First-principles data

clean (110) facet of W, reaction [C4H9S]* + Mo(PhEt)2 → [C4H9S]Mo(PhEt)* + PhEt (Mo(PhEt)2 = bis(ethylbenzene)molybdenum) at a full inhibitor layer of butanethiol (bound by BuSH → C4H9S* + ½ H2; 6.1 per nm²), 1.48 nm² slab cell, gas phase at 10 Pa by transition-state theory on r2SCAN+rVV10 (remark: not checked against measurements; from a constrained structure, not a true saddle; its electronic state is in doubt; with estimated vibrations) → log10 of the prefactor of the reaction from the adsorbed state in s⁻¹ (250 °C) 11.6, log10 of the rate constant of the reaction from the adsorbed state in s⁻¹ (250 °C) -79.4
amorphous HfO2 with adsorbed O-Ru(C6H6)(chd·H)* (OH density 6.7 per nm²) from the addition of Ru(C6H6)(chd) to O-H* with no gas-phase byproduct, reaction Ru(C6H6)(chd·H)* + H2 → RuH(C6H6)* + chd·H2, supercell area of 1.19 nm² by rev-vdW-DF2//r2SCAN+rVV10 (remark: not checked against measurements; one patch of a glass that a learned potential made; other bonds change too) → reaction energy (from the separated reactants to the adsorbed products) 0.26 eV, reaction energy (from the separated reactants to the separated products) 0.70 eV, desorption energy of the gaseous product 0.45 eV
clean (0001) facet of Ru, reaction [C4H8O3P]H* + RuO4 → [C4H8O3P]ORuO2(OH)* at a full inhibitor layer of butylphosphonic acid (bound by BuPO3H2 → PC4H10O3* + ½ H2; 5.7 per nm²), 1.57 nm² slab cell, gas phase at 10 Pa by transition-state theory on rev-vdW-DF2//r2SCAN+rVV10 (remark: not checked against measurements; each molecule is taken to wait as the bound ion; the adsorbed precursor is ionized, so this holds only at about one per cell; the reference layer relaxed to a lower form; with estimated vibrations) → log10 of the rate constant of the reaction from the adsorbed state in s⁻¹ (250 °C) -1.7
TiN(100) (clean surface), reaction Ru(EtCp)(NC4H4) → Ru(NC4H4)* + EtCp* (Ru(EtCp)(NC4H4) = (ethylcyclopentadienyl)(pyrrolyl)ruthenium), supercell area of 1.16 nm² by rev-vdW-DF2//r2SCAN+rVV10 (remark: not checked against measurements) → reaction energy (from the separated reactants to the adsorbed products) -1.30 eV
α-cristobalite SiO2(101) with 4.9 Q³ silanols per nm², (1-ethyl-1,4-cyclohexadiene)(ethylbenzene)ruthenium adsorbed, supercell area of 1.63 nm² by r2SCAN+rVV10 (remark: not checked against measurements) → molecular adsorption energy (negative if bound) -1.02 eV
clean (110) facet of Cu, MoCl5 adsorbed on a full inhibitor layer of (dimethylamino)trimethylsilane (bound by SiMe3(NMe2) → SiC5H14N* + ½ H2; 1.9 per nm²), supercell area of 1.08 nm² by optB88-vdW//r2SCAN+rVV10 (remark: not checked against measurements; the inhibitors move aside, over an unknown barrier) → molecular adsorption energy (negative if bound) -2.76 eV